DFT results

At the HISS level, ordered MgS$_{0.25}$Se$_{0.5}$Te$_{0.25}$ in Pmm2 shows a lowest q = 0 optical phonon frequency ν$_{opt}$ (minus sign if imaginary) of 54.19 cm-1.

At the GGA-PBEsol level, TlAlS2 in C2/c shows a lowest q = 0 optical phonon frequency ν$_{opt}$ (minus sign if imaginary) of 25.97 cm-1.

According to vdW-DF3-opt1, BSi$_2$P in I-42d (at 2 GPa) has a lowest q = 0 optical phonon frequency ν$_{opt}$ (minus sign if imaginary) of 197.5 cm-1.

At the PET-MAD-S 1.6 (machine-learned potential) level, PbGe$_3$Si in Imm2 shows a lowest q = 0 optical phonon frequency ν$_{opt}$ (minus sign if imaginary) of 33.13 cm-1.